Q: What does transition-state theory on optB88-vdW//r2SCAN+rVV10 give for trimethylaluminium adsorbed on a full inhibitor layer of acetic acid (bound by AcOH + OH* → C2H3O2* + H2O; 3.4 per nm²) on OH-terminated amorphous SiO$_2$ (4.1 OH nm⁻²) (at a gas pressure of 10 Pa, in a 1.45 nm² simulation cell) (remark: not checked against measurements; one patch of a glass that a learned potential made; the slab has a lower form; with estimated vibrations)?
A: The log10 of the equilibrium fractional coverage by the intact molecule, ignoring reactions (250 °C) is -2.7.